First-principles data

Calculations on HfTiN2 (P4/nmm, No. 129) with DFT-PBE yield an enthalpy of formation of -1.73 eV per atom. With DFT (LDA), we obtain for WMo3S5Se3 (Pm) (remark: doubtful: it includes the strain energy of another functional's geometry) an enthalpy of formation of -0.93 eV per atom. Calculations on SrCaBr4 (R-3m, No. 166) with MACE-MPA-0 (machine-learned potential) yield an enthalpy of formation of -2.21 eV per atom. Calculations on MgZnSnO4 (Pmc21) with PBE+D3(BJ) yield an enthalpy of formation of -1.94 eV per atom. Calculations on HfTiV2O8 (P1, No. 1) with SCAN (remark: doubtful: it includes the strain energy of another functional's geometry) yield an enthalpy of formation of -3.14 eV per atom. Calculations on NaBa3N (P6_3/mmc, No. 194) with PET-OMat-S (machine-learned potential) yield an enthalpy of formation of -0.29 eV per atom. Calculations on rutile MoO2 (P42/mnm) with DFT-PBEsol yield an enthalpy of formation of -1.82 eV per atom. In experiments on MoO2 (P42/mnm), the formation enthalpy is -130 kcal/mol (tetragonal, TiO2 type, 298 K). With DFT-PBEsol, we obtain for orthorhombic GeS (Pnma) (remark: doubtful: it includes the strain energy of another functional's geometry) an enthalpy of formation of -0.32 eV per atom. When it is measured, the formation enthalpy is -69 kJ/mol (orthorhombic). With DFT-PBEsol, we obtain for TiHfZrNbO8 (Pmmm) an enthalpy of formation of -3.13 eV per atom. Calculations on orthorhombic-I zirconia (Pbca, No. 61) with DFT (LDA) (remark: doubtful: it includes the strain energy of another functional's geometry) yield an enthalpy of formation of -3.85 eV per atom. In the lab, ZrO2 (α, monoclinic, P21/c) shows a formation enthalpy of -263.04 kcal/mol (single crystal, 298.15 K). Calculations on GePbN2O (Cm) with MACE-MPA-0+D3(BJ) (machine-learned potential) yield an enthalpy of formation of -0.08 eV per atom. Calculations on Fe2CoNiB2 (Cm, No. 8) with SCAN (remark: doubtful: it includes the strain energy of another functional's geometry) yield an enthalpy of formation of -0.26 eV per atom. Calculations on a 2D form of MgH4ZnO4 (P2/m, No. 10) (1 layer thick) with DFT (LDA) yield an enthalpy of formation of -1.69 eV per atom. Calculations on Ca4PSbO (I4mm) with DFT-r2SCAN (remark: doubtful: it includes the strain energy of another functional's geometry) yield an enthalpy of formation of -1.86 eV per atom. Calculations on LiCuS (P6_3/mmc, No. 194) with SevenNet-0 (machine-learned potential) yield an enthalpy of formation of -0.68 eV per atom. With DFT-PBEsol, we obtain for Al3InSb4 (Pm-3m) an enthalpy of formation of 0.05 eV per atom.